Formula & Space group & System & Method & Remark & Formation energy per atom [eV per atom] \\
\hline
tetragonal UPdSb$_2$ (uranium palladium antimonide) & #129 & - & DFT-HSE06 & - & -0.9 \\
monoclinic LiFeBr$_2$I$_2$ & #5 & - & DFT-HSE06 & - & -1.0 \\
Ba2Mo2CO5 & P4/mmm & - & MS-PBEl & - & -1.8 \\
monoclinic C$_{12}$H$_{32}$N$_2$Se$_9$ & #5 & - & TM & doubtful: it includes the strain energy of another functional's geometry & -0.1 \\
YScGa2O6 & P-3 & - & mBEEF & doubtful: it includes the strain energy of another functional's geometry & -3.0 \\
orthorhombic Li$_2$HgGeS$_2$Se$_2$ & #42 & - & DFT-PBEsol & - & -0.7 \\
cubic Ca$_2$TiSnO$_6$ (calcium titanium tin oxide) & #225 & - & DFT-r2SCAN & - & -2.9 \\
cubic Ba$_2$CrNbO$_6$ (barium chromium niobium oxide) & #225 & - & BLYP & not the ground state; doubtful: it includes the strain energy of another functional's geometry & -3.0 \\
CdGaSbS & R3m & - & PET-OMat-S (machine-learned potential) & - & -0.4 \\
trigonal ZrPt$_2$S$_3$Se$_3$ & #156 & - & rVV10 & - & -0.7 \\
hexagonal Fe$_4$C$_2$AsSe & #187 & - & DFT-PBEsol & - & 0.1 \\
tetragonal Sc$_4$BAs$_2$ & #139 & - & revTPSS & - & -0.9 \\
rhombohedral Ru$_2$Te$_3$ (ruthenium telluride) & #148 & - & SevenNet-0 (machine-learned potential) & - & -0.2 \\
orthorhombic PbLa$_3$Te$_4$ (lead lanthanum telluride) & #65 & - & DFT-HSE06 & doubtful: it includes the strain energy of another functional's geometry & -1.4 \\
orthorhombic Ca-Y-Pt-Ga compound CaYPt$_2$Ga & #44 & - & DFT-r2SCAN & - & -1.1 \\
trigonal Hf-Mo compound Hf$_5$Mo$_4$ & #164 & - & WC & - & 0.0 \\
CoPd3Sn4 & P-3m1 & - & DFT-PBEsol & - & -0.4 \\
orthorhombic Hg$_2$SeTe & #24 & - & DFT-r2SCAN & - & -0.2 \\
hexagonal Sr-In compound SrIn$_2$ & #191 & - & DFT-PBEsol & - & -0.4 \\
cubic Zr$_2$Ru$_6$C (zirconium ruthenium carbide) & #225 & - & mBEEF & - & -0.4 \\
In2Se & C2/m & - & DFT-HSE06 & doubtful: it includes the strain energy of another functional's geometry & -0.3 \\
tetragonal ZrNH & #93 & - & LAK & doubtful: it includes the strain energy of another functional's geometry & -1.0 \\
rhombohedral W$_2$S$_3$Se & #160 & ordered R3m structure with 5% unlike-atom pairs & DFT (LDA) & doubtful: it includes the strain energy of another functional's geometry & -0.9 \\
tetragonal Zr-Ni-Ga compound Zr$_4$NiGa & #124 & - & DFT-r2SCAN & - & -0.4 \\